Within HSE06@PBE, ordered Hg₀.₅Zn₀.₅S in P6₃mc (P = 1.5 GPa) is found to have a theoretical smallest direct gap of 1.411 eV.